First-principles data

According to HSE06 on r2SCAN+rVV10 geometries, HfO2:Gd (Pca2₁, 6.25% cation-site substitution, 1.56% of O sites vacant for charge balance) ((111) film, -1% biaxial strain, Hf30Gd2O63 SQS cell, homogeneous polarization switching via Pbcm with O crossing the cation planes) (remark: 4f levels left out) has a computed band gap (at the transition state) of 4.86 eV. According to HSE06 on r2SCAN+rVV10 geometries, Sc- and Cl-doped o-Hf0.5Zr0.5O2 (Pca2₁), Sc on 6.25% of cation sites and Cl on 3.12% of anion sites (unstressed, one Hf15Zr15Sc2O62Cl2 SQS, uniform polarization inversion, SA-type oxygen displacement across the cation planes, Pbcm structure on the path) has a computed band gap (at the transition state) of 5.42 eV. According to HSE06 on r2SCAN+rVV10 geometries, a bilayer of GaSe-type Ga2SeTe (Se-Ga-Ga-Te from the bottom) on ZrSe2 in AbC AbbA stacking (sites lettered from the bottom, anions in capitals, strained to a common lattice) (remark: not checked against measurements) has a computed band gap of 0.69 eV. According to DFT-LDA, a HfSe2-supported ZrSSe layer (Se-Zr-S bottom to top) in AbC AbC registry (registry given bottom first, anions in caps, strained to a shared lattice constant a) (remark: not checked against measurements; rough, as the gap is nearly or fully closed) has a computed band gap of 0.14 eV.